Calculated properties

| Crystal | Symmetry | System | Functional | Remark | Result |
|---|---|---|---|---|---|
| intermetallic RuPdGaAl | Pmmm, #47 | neutral Ru on the Al site, 32 atoms/cell | r2SCAN+rVV10 | - | mean density of states in a window of roughly ±0.4 eV centred on E_F 0.398 states/eV per atom |
| Bi3 La8 Se1 Te4 | R-3m, #166 | - | r2SCAN+D3(BJ) | - | mean density of states in a window of roughly ±0.4 eV centred on E_F 0.535 states/eV per atom |
| intermetallic Zr2PtNi2 | P4/mbm, #127 | Au replacing Pt, 1-in-6 replacement | DFT-PBEsol | - | ΔE_sub 0.63 eV |
| Cl3 I1 O8 Rb4 | Imm2, #44 | - | DFT-PBEsol | - | electron effective mass 0.84 mₑ |
| intermetallic VMnAl2 | - | (110) thin film, ca. 12 Å thick, outermost aluminum exchanged for indium | DFT-PBEsol | doubtful | total magnetic moment per atom 0.15 μB/atom |
| intermetallic Ba3Sr2Ca | Cmmm, #65 | (100)-oriented surface, d_slab = 13.3 Å | DFT-PBEsol | doubtful | mean density of states in a window of roughly ±0.2 eV centred on E_F 1.266 states/eV per atom |
| Cr2Rh | Fd-3m | Au substituting for Rh, 1 in 8 | revTPSS | - | mean density of states in a window of roughly ±0.4 eV centred on E_F 0.894 states/eV per atom |
| intermetallic CoPdNi | C2/m, #12 | (100)-oriented surface, d_slab = 21.3 Å | DFT-HSE06 | - | mean density of states in a window of roughly ±0.2 eV centred on E_F 0.306 states/eV per atom; spin polarization near the Fermi level -30.16 %; highest spin magnetic moment among all atomic sites 2.263 μ_B |
| intermetallic Ti4Au4AlIn3 | Imm2, #44 | - | SG4 | - | enthalpy of formation -0.36 eV/atom |
| BaLaTe2 (barium lanthanum telluride) | R-3m, #166 | - | DFT-r2SCAN | - | unit-cell edge length a 4.723 Å; lattice constant c 23.82 Å; mass per unit volume 5.753 g cm⁻³; mean nearest-neighbour distance 3.329 Å; shortest interatomic distance 3.283 Å |
| intermetallic Mg2TiAu3 | P4/mmm, #123 | (101)-oriented surface, d_slab = 6.0 Å | TM | - | highest spin magnetic moment among all atomic sites 0.757 μ_B |
| BaCa | P4/nmm | (110) surface, 9.9 Å film | DFT (LDA) | - | mean density of states in a window of roughly ±0.2 eV centred on E_F 0.855 states/eV per atom |
| CaWO4 (calcium tungsten oxide) | C2/c, #15 | Zr replacing Ca, 1-in-4 replacement | AM05 | doubtful: the moment doesn't fit the electron count, so bands are partly filled on this k-mesh | total spin moment per cell 1.114 μ_B; highest spin magnetic moment among all atomic sites 0.686 μ_B |
| CoGa4Al | I4/mcm | - | r2SCAN+SOC | - | mean density of states in a window of roughly ±0.4 eV centred on E_F 0.369 states/eV per atom |
| RaSrCdSb2 | Cmc21 | - | DFT-PBEsol | - | cell volume per atom 35.2 Å^3/atom |
| intermetallic SrMg2Ag2Sn2 | R-3m, #166 | - | DFT-PBEsol | - | enthalpy of formation -0.39 eV/atom |